Computed values

IGZO [P2/m], Ag(Ga), Ga and Zn ordered in rows, charge -1, spin 1/2, about Cs symmetry, nucleus: In with 6 O at 2.16 to 2.23 Å, 3.68 Å from the atom with the most spin / DD-PBE0 on HSE06 geometries (remark: the isotropic part lacks core polarization) / isotropic ¹¹⁵In hyperfine coupling a: -13.6 MHz / axial ¹¹⁵In hyperfine coupling b (A∥ = a + 2b): 0.70 MHz
bixbyite In2O3 [Ia-3], Ni on In's site, charge 0, spin 1/2, on the In site with 6 O at a mean 2.18 Å, about Ci symmetry, nucleus: In with 6 O at 2.11 to 2.25 Å, 3.79 Å from the atom with the most spin, mean of 2 alike / DD-PBE0 on HSE06 geometries (remark: the isotropic part lacks core polarization) / isotropic ¹¹⁵In hyperfine coupling a: 20.0 MHz / axial ¹¹⁵In hyperfine coupling b (A∥ = a + 2b): -0.21 MHz